First-principles data

According to r2SCAN + spin-orbit coupling, holes in InP4N7 in Pmn21 has a highest power factor over relaxation time (300 K) of 13 ×10¹⁰ W/(m K² s), a highest power factor over relaxation time (600 K) of 27 ×10¹⁰ W/(m K² s) and a highest power factor over relaxation time (900 K) of 34 ×10¹⁰ W/(m K² s).

According to HSE06 + spin-orbit coupling, holes in Ba2SeS in R-3m has a highest power factor over relaxation time (300 K) of 21 ×10¹⁰ W/(m K² s), a highest power factor over relaxation time (600 K) of 49 ×10¹⁰ W/(m K² s) and a highest power factor over relaxation time (900 K) of 69 ×10¹⁰ W/(m K² s).